Calculated properties

r²SCAN+rVV10 run on bare Si(111), with adatoms and rest atoms (2×2), C atom (bonded to 3 H and C; one of 2 alike) of intact adsorbed acetylacetone (enol), coverage 0.65 per nm² (remark: the real surface's full reconstruction is left out; at best metastable, as a reacted form is lower) finished: bond length C-H = 1.09 Å, bond length C-C = 1.53 Å, height above the adsorbate-free surface's top heavy atom = 1.7 Å